Simulation summary

Formula, Space group, Case, Method, Remark, Result
5-atom Zn nanocluster on Ru(0001) with O occupying 25% of the hcp hollows in a (2×2) superstructure, -, lowest in energy among the heaped or upright isomers, r2SCAN+rVV10, the slab's magnetism may be an artefact, "shortest intracluster Zn–Zn distance 2.40 angstrom; shortest distance to a surface Ru atom 2.45 angstrom; cluster net charge from Bader analysis 1.04 e; m_s of the cluster (Hirshfeld, net) 0.0 Bohr magnetons; metal–support adhesion energy of the whole cluster, with the free cluster held in its adsorbed shape (positive if bound) 7.07 eV"
Y atom dissolved interstitially in amorphous Ti47N33O20, -, "largest-void insertion with ionic relaxation, mean of the per-site values", r2SCAN, not checked against measurements; a learned potential made the glass, solution energy referenced to bulk Y -1.30 eV
surface reaction AlH(CH3)2_ad → Al(CH3)2_ad + H_ad on Al-terminated Al3Ta(110) in the presence of 5.7 coadsorbed I per nm², -, lateral cell area: 1.4 nm², optB88-vdW//rev-vdW-DF2, the same calculation in rev-vdW-DF2 missed its lab check on clean surfaces' barriers; an adsorbed state may be short-lived, transition-state energy relative to the adsorbed reactant 0.44 eV; activation energy of the reverse reaction from the separately adsorbed products 0.87 eV
MgO, Fm-3m, "Ag on Mg's site, net spin 1 μB at charge 0 and 0 μB at charge -1", HISS, such values missed their lab check, "vertical transition energy for radiative electron capture, initial charge state 0 3.15 eV; E_opt (vertical), electron photoionization to the conduction band from charge -1 5.98 eV; vertical emission energy for radiative hole capture at charge state -1 1.83 eV; E_opt (vertical), hole photoionization to the valence band from charge 0 4.66 eV"
elementary step CH3OH* → CH2OH* + H* on F-covered Rh(111) with 11.9 preadsorbed F atoms per nm², -, lateral cell area: 1.01 nm², RPBE//rev-vdW-DF2, "not checked against measurements; includes a transfer of charge that depends on the cell, and is probably overstated", "surface reaction energy ΔE, each adsorbate in its own cell 0.21 eV"
"Si(100)-(2×1), with one Cl on each dimer atom, after 6.8 exchanges per nm² of Cl for F", -, "one impact of a neutral 25 eV Ar atom, incident along the normal, on a line that passes 1.31 Å from Si 2.5 Å below the top and 0.63 Å from Si 3.8 Å below the top, slab at 0 K, depths below the host's highest atom, negative above it", r2SCAN molecular dynamics, "one trajectory, not a mean", kinetic energy (KE) of the bombarding particle after 37.3 fs 22.09 eV; kinetic energy (KE) of the bombarding particle after 43.5 fs 19.33 eV; kinetic energy (KE) of the bombarding particle after 54.5 fs 12.22 eV; kinetic energy (KE) of the bombarding particle after 72.4 fs 4.26 eV; kinetic energy (KE) of the bombarding particle after 223.1 fs 0.41 eV; kinetic energy (KE) of the bombarding particle after 373.1 fs 0.16 eV
"β-Si3N4(0001) with 6.0 NH2 and 6.0 NH per nm², then modified (NH2 replaced by Cl: 0.7 per nm²)", -, "recoil ejection of SiCl from the surface, kick along the outward normal to the group SiCl as a whole, which has 3 Si-N bonds to the surface and whose Si lies 2.30 Å below the highest atom, 1.50 nm² cell at 0 K, one trajectory after a recoil of 37.37 eV, the departing fragment being the kicked atoms with any ligands that hung on them, less any that have broken away", r2SCAN molecular dynamics, -, surface-ward force on the departing fragment at 39.71 fs 3.56 eV/Å; surface-ward force on the departing fragment at 46.35 fs 2.89 eV/Å; surface-ward force on the departing fragment at 54.13 fs 1.99 eV/Å; surface-ward force on the departing fragment at 96.87 fs 0.12 eV/Å
non-crystalline In–Ga–Zn oxide with [In]:[Ga]:[Zn] = 2:1:2, -, "O atom (bonded to 2 In, 1 Ga and 1 Zn; 2.62 Å from the defect) at interstitial H (charge -1; as H on metal; nearest metals Zn at 1.7 Å, Zn at 1.8 Å, In at 3.0 Å, Ga at 3.0 Å and In at 3.2 Å)", LAK on r2SCAN geometries, such values missed their lab check; a learned potential made the glass; usually not the lowest form at this charge, ¹⁷O quadrupole coupling constant (C_Q) 3.48 MHz
amorphous oxide of In and Ga in the atomic ratio 1:5, -, "O atom (bonded to 3 Ga at 1.86 to 2.08 Å), sample 5, generated by quenching, no defect introduced", HSE06 on r2SCAN geometries, such values missed their lab check; a learned potential made the glass, ¹⁷O quadrupole coupling constant (C_Q) 4.07 MHz
C (carbon), Fd-3m, "pair made of Ge on a lattice site and S on a lattice site, charge -1, spin 1/2, about Cs symmetry, nucleus: Ge with 3 C at 1.77 to 1.78 Å and 1 S at 1.98 Å, part of the defect, 2.71 Å from the atom with the most spin", r2SCAN on HSE06 geometries, the isotropic part lacks core polarization, a_iso(⁷³Ge) -15.7 MHz; anisotropic ⁷³Ge hyperfine coupling constant b (A∥ = a + 2b) -0.35 MHz
interstitial Ga near the a-HfO2/a-InGaZn4O7 interface, -, "5.0 Å into the amorphous HfO2 from interface 1, bonded to 6 O at charge +3, Fermi level at the VBM of amorphous InGaZn4O7, against α-Ga", HSE06, one site in one model; a hybrid's energy for a metal is a doubtful reference; not checked against measurements, formation energy for a defect charge of +3 -8.01 eV
regular O atom near the interface of amorphous SiO2 on rutile SnO2(101), -, "3.7 Å into the amorphous SiO2 from interface 1, total charge +1, reaction: O-H → H on another O, sought towards the channel's middle", r2SCAN + harmonic transition-state theory, one path at one site in one model; a higher saddle may be missing; the reactants have a lower arrangement; only H's modes are counted; no tunnelling; not checked against measurements, forward H/D kinetic isotope effect at 125 °C 1.6; forward H/D kinetic isotope effect at 400 °C 1.5
"p(2×2)-O/Ir(111) (0.25 ML, fcc hollow)", -, "Ti atom (in Br3Ti; bonded to 3 Br, and to 2 O of the surface) of reacted TiBr4 (split into Br3Ti (on Ir and O) and Br (on Ir)), surface coverage 0.98 nm⁻²", r2SCAN ΔSCF on r2SCAN+rVV10 geometries, not checked against measurements; other products may be lower; less sure for a transition metal in a compound, "Ti 2p3/2 BE shift from Ti with 4 bonded Br neighbors in TiBr4 vapor (WF of the adsorbate-free surface added) -3.08 eV; initial-state Ti 2p3/2 binding energy shift (vs. Ti bound to 4 Br in gaseous TiBr4, work function of the adsorbate-free surface added) -0.53 eV; final-state (FS) term of the Ti 2p3/2 CLS (ref. Ti bound to 4 Br in TiBr4 gas, adsorbate-free surface WF added) -2.55 eV"
tetragonal rutile tin(IV) oxide, -, "substitutional Pd on the Sn site, spin magnetic moments of 0 and 1 μB in charge states 0 and -1, respectively", r2SCAN, one charge would lose its carrier to a band, mass-weighted structural difference ΔQ = (Σ m_i ΔR_i²)^½ between charge states 0 and -1 1.55 amu^½ Å; ΔR_max between charge states 0 and -1 0.17 angstrom
Pd at the Cu(111)/bilayer graphene coincidence interface, -, "area per solute 0.66 nm², commensurate at 12:13 surface cells, twist angle of 16.1°, in-plane strains of -1.5% and -1.5% in the graphene", rev-vdW-DF2, "the same calculation in r2SCAN missed its lab check; an idealized interface, with no sites tried inside the graphene", "Rice-Wang strengthening energy per solute atom (positive = strengthening, negative = embrittling), solute remaining on the Cu surface 0.04 eV"
4H-carborundum, -, "pair made of substitutional Cl on the C site and substitutional vanadium on the Si site, on the quasi-cubic site of C and the quasi-cubic site of Si, net spin 1 μB at charge +3 and 2 μB at charge +2", HSE06, such values missed their lab check, "E_rel (q = +3, from the q = +2 geometry) 0.49 eV; dimensionless Huang–Rhys coupling constant S for the defect relaxing in charge state +3 from its charge +2 geometry 10; ħω_eff, charge state q = +3, along the +3/+2 configuration coordinate 44 meV; E_rel (q = +2, from the q = +3 geometry) 0.49 eV; dimensionless Huang–Rhys coupling constant S for the defect relaxing in charge state +2 from its charge +3 geometry 10; ħω_eff, charge state q = +2, along the +3/+2 configuration coordinate 43 meV"
"Al(CH3)I* → Al(CH3)* + I* step on a η2-CuAl(001) slab with Al/Cu termination, Miller indices referred to axes b < c < a", -, -, rev-vdW-DF2, the saddle has no imaginary mode on a rigid slab, Al-I bond length in the transition state (breaking bond) 3.42 angstrom; ΔE_ZPE‡ for the forward reaction -0.01 eV
outward diffusive transport of hydrogen at the aluminum termination of θ-CuAl2(001), -, "weakest-bound of 7 H adatoms per supercell (9.6 atoms/nm²), from its preferred site 2.15 to 5 Å below the surface to its preferred subsurface site in the top 2.15 Å, others still adsorbed", rev-vdW-DF2, "not checked against measurements; a lower minimum on the inner side makes the barrier from there higher; the saddle leads to a state with another adatom moved; not the effective barrier, as the route passes a lower minimum that would trap the atom", "saddle-point energy relative to the initial site, ZPE not included 0.42 eV"
Ga atom dissolved interstitially in amorphous Ru72B28, -, "largest-void insertion with ionic relaxation, mean of the per-site values", RPBE on r2SCAN geometries, the same calculation in r2SCAN missed its lab check; a learned potential made the glass; other atoms move most in some hops; single hops understate the barrier to diffusion, lowest single-hop migration barrier 1.53 eV
"acid-promoted hydrolysis of the Sn–N linkage in Sn(OH)3-NHSn(OH)3, a molecular model of surface-oxidised tin nitride, by H3O⁺ in the aqueous phase", -, "reactants plus 3 explicit H2O, etchant conc. 1 M, hydrolysis route", LC-ωPBE-D3(BJ)/SMD//B3LYP-D4, "this method missed its lab check; rough, as its top isn't a saddle; the metal has fewer neighbors than in many solids, so may react far more easily than its film; the metal may hold too few waters; ωB97M-V's barriers on metals are below measured ones; forms with a further bridge, which can be much lower, were left out", activation free energy at 25 °C (largest rise from the reactants or any earlier minimum) 66.7 kJ/mol; per-bond log10 TST rate (rate in s⁻¹) for 1 M etchant at T = 25 °C 1.1
clean (110) surface of molybdenum, -, "band of the scissor of NH2 bonded to two Mo (one mode per cell) at the reacting site before the step NH2* → NH* + H* (earlier: NH2 is adsorbed alone), A_cell = 1.1 nm²", PBEsol, such values missed their lab check in r2SCAN+rVV10, harmonic wavenumber 1462 cm^-1
reaction Hf(MeCp)2(NH)* → Hf(MeCp)(NH)* + (MeCp)* on Hf/N-terminated HfN(100), -, -, rev-vdW-DF2, "this method missed its lab check; an adsorbate's ring lies on the surface, and has nearly left its metal", transition-state energy relative to the adsorbed reactant 0.24 eV
Si vacancy with added 2 H near the interface of nitrided SiO2 on 4H-SiC(11-20), -, d = 2.2 Å into 4H-SiC from interface 1, HISS, one site in one model; a metastable level in HSE06; the defect moves or rebonds away from this site; includes a wider rearrangement of the stack; the same calculation in HSE06 missed its lab check, (+2/+1) charge transition level above the VBM of 4H-SiC 0.81 eV
Zn2SnO4 (P4122) with Mo on 6.25% of the Sn sites (7.7×10²⁰ cm⁻³), -, "periodic array of neutral dopants, at the undoped r2SCAN lattice, no spin-orbit coupling", r2SCAN, not checked against measurements, "zone-folding-corrected conduction-band group velocity relative to the undoped band's, at the Fermi level that one electron per dopant would give 0.98; Bloch spectral weight of the unfolded CB where E_F would lie if each dopant donated one electron 97 %; Mo character of the CB (at E_F for 1 e⁻ per dopant) 0.9 %; site-projected conduction-band weight (replaced atom, before doping, at the level reached with one electron per dopant) 1.3 %"